Simulation summary

Within r2SCAN meta-GGA, Ni5Zn4In (P4/mmm) is found to have a DOS(E_F) of 0.55 per eV per atom.
Within r2SCAN meta-GGA, Pt3CaO4 (No. 223) is found to have a nearest-neighbour bond length d(Pt–O) of 2.05 Å and a nearest-neighbour bond length d(Ca–O) of 2.51 Å.